DFT results

When orthorhombic Cd7PbS8 (space group Amm2) is calculated with HSE06 (remark: doubtful: it includes the strain energy of another functional's geometry), the heat of formation is -0.7 eV/atom.
When the neutral Pd vacancy (V_Pd) (11-fold site) in hexagonal Sn3AgPd5 (space group P63/mcm) (36-atom cell, from the pure elements) is calculated with PBEsol, the formation enthalpy is 0.8 eV.
We ran PBEsol on cubic SnIrRuMg (space group F-43m) and found that its DOS within ~0.4 eV of E_F is 0.485 states/eV per atom.
We ran r2SCAN on C substituting for N (next to 4 In) in In4GaN5 (space group I-4) (1 in 15) and found that its substitutional energy is 3.3 eV.
When tetragonal NiCo2ScC (space group P4/mmm) is calculated with optB88-vdW, the DOS within ~0.4 eV of E_F is 0.677 states/eV per atom.
When a Hf-for-Zr substitution (Hf_Zr) in rhombohedral TaZr3Ca4N8 (space group R-3m) (1 in 6) is calculated with r²SCAN+D3(BJ), the substitutional energy is -0.2 eV.
We ran LDA on a free-standing 2D crystal of rhombohedral GaInSTe (space group R3m) (1 layer) (remark: doubtful: it includes the strain energy of another functional's geometry) and found that its heat of formation is -0.4 eV/atom.
We ran PBEsol on a neutral Ta-on-Al antisite in TaIrAl (space group P-62m) (27-atom cell, from the pure elements) and found that its formation enthalpy is 1.5 eV.
When a (001)-oriented film of Ag8Y3 (about 11 Å thick ({210} on the underlying cubic axes), with Li for the outermost Ag) is calculated with HSE06, the E_vac − E_F is 3.1 eV.
We ran MACE-MPA-0+D3(BJ) (machine-learned potential) on monoclinic SnGe2SiTe4S4 (space group P2) and found that its bulk modulus K is 28 GPa.
When KNaCdSnS4 (space group C2) is calculated with PET-OMAD-S (machine-learned potential), the V/N is 26 Å3/atom.
When Ti substituting for Ta (site 3 of 3) in HfTa3C3 (space group R3m) (1 in 12) is calculated with r²SCAN+SOC, the DOS within ~0.4 eV of E_F is 0.379 states/eV per atom.